We ran r²SCAN+rVV10 on tetragonal GeO₂(110) with an YNiSb(110) overlayer and found that its W_sep is 1.80 J/m², its shortest interatomic distance across the interface is 2.16 angstrom and its interface dipole Δ is -2.02 eV.
When Na(110) on Mo-ended Mo3Si(110) (A15 structure) is calculated with r²SCAN+rVV10, the W_sep is 1.47 J/m², the work of adhesion Wad (at most 2γ_metal) is 0.53 J/m², the wetting angle θ is 0 deg and the interfacial distance is 2.11 angstrom.
When SnF₄(001) with a WN(101̄0) overlayer is calculated with r²SCAN+rVV10 (remark: this method failed a lab check: work of separation), the W_sep is 0.39 J/m².
We ran r²SCAN+rVV10 on Al(111) on Ti-ended Ti5Si3(0001) (Mn5Si3 structure) (remark: this method failed its lab check) and found that its W_sep is 2.86 J/m², its work of adhesion Wad (at most 2γ_metal) is 2.06 J/m² and its wetting angle θ is 0 deg.
When TiGa₃(001) with a VIr₃(100) overlayer is calculated with r²SCAN+rVV10, the W_sep is 5.86 J/m², the shortest interatomic distance across the interface is 2.59 angstrom and the contact potential Vc is 0.93 eV.
We ran r²SCAN+rVV10 on WSe₂(0001) with a LaBi(100) overlayer (remark: this method failed a lab check: work of separation) and found that its W_sep is 0.42 J/m².
When Pna21 MgGeN2(100) on Pnma Ca2GeO4(100) is calculated with r²SCAN+rVV10, the W_sep is 1.78 J/m², the shortest interatomic distance across the interface is 1.97 angstrom and the interface dipole Δ is 2.65 eV.
We ran r²SCAN+rVV10 on InGaP₂(112) [zincblende (110)] with a cubic CdS(110) overlayer, lattice match 2 and found that its W_sep is 1.50 J/m², its shortest interatomic distance across the interface is 2.36 angstrom and its interface dipole Δ is 0.09 eV.
We ran r²SCAN+rVV10 on Fm-3m HoTe(100) on Fm-3m Rh(100) and found that its W_sep is 3.06 J/m², its shortest interatomic distance across the interface is 2.55 angstrom and its contact potential Vc is -1.74 eV.
When the Pt₃Sn(111)–Pt-terminated PtCoO₂(0001) interface is calculated with r²SCAN+rVV10, the W_sep is 4.69 J/m², the wetting angle θ is 0 deg and the interfacial distance is 2.32 angstrom.
When SrHBr(001) with a Zr₃AlN(001) overlayer is calculated with r²SCAN+rVV10 (remark: this method failed a lab check: work of separation), the W_sep is 0.54 J/m².
When TlCl(110) with a WC(101̄0) overlayer is calculated with r²SCAN+rVV10 (remark: this method failed a lab check: work of separation), the W_sep is 0.47 J/m².
We ran r²SCAN+rVV10 on the Nb₂CuS₄ homobilayer (remark: this method failed a lab check: work of separation) and found that its work of separation W_sep is 0.394 J/m².
When the Au(001)–C49-structured TiSi₂(111) interface is calculated with r²SCAN+rVV10, the W_sep is 2.27 J/m², the work of adhesion Wad (at most 2γ_metal) is 2.27 J/m² and the interfacial distance is 1.75 angstrom.
When I4/mmm ZrAl3(001) on P4/mmm Sr2Nb5O9(001) is calculated with r²SCAN+rVV10, the W_sep is 2.07 J/m², the shortest interatomic distance across the interface is 2.15 angstrom and the contact potential Vc is 1.28 eV.
When TiO₂(100) [P4₂/mnm] with a BaAg₂(112) overlayer is calculated with r²SCAN+rVV10 (remark: this method failed a lab check: work of separation), the W_sep is 1.19 J/m².